crystal  space group  method  result
FrPd2Cl8  P2/m  r2SCAN+rVV10  EFG tensor eigenvalue V_zz for Fr -3.91 ×10²¹ V/m²; η of the EFG at Fr 0.93
tetragonal intermetallic Rh2MoGa  No. 123  r²SCAN  EFG tensor eigenvalue V_zz for Rh 3.05 ×10²¹ V/m²; η of the EFG at Rh 0.00; EFG tensor eigenvalue V_zz for Mo 2.38 ×10²¹ V/m²; η of the EFG at Mo 0.00; absolute value of the nuclear quadrupole coupling constant of molybdenum 1.27 MHz; highest Mo NQR frequency 0.380 MHz
orthorhombic SrAu5Sb2 (strontium gold antimonide)  No. 71  r²SCAN  EFG tensor eigenvalue V_zz for Sr 4.67 ×10²¹ V/m²; η of the EFG at Sr 0.35; absolute value of the nuclear quadrupole coupling constant of strontium 34.4 MHz; highest Sr NQR frequency 5.68 MHz; EFG tensor eigenvalue V_zz for Sb 1.12 ×10²¹ V/m²; η of the EFG at Sb 0.57
rhombohedral KBa3IrO6 (potassium barium iridium oxide)  No. 167  r²SCAN  EFG tensor eigenvalue V_zz for K -7.27 ×10²¹ V/m²; η of the EFG at K 0.00; absolute value of the nuclear quadrupole coupling constant of potassium 10.6 MHz; highest K NQR frequency 5.30 MHz; EFG tensor eigenvalue V_zz for Ba -18.5 ×10²¹ V/m²; η of the EFG at Ba 0.15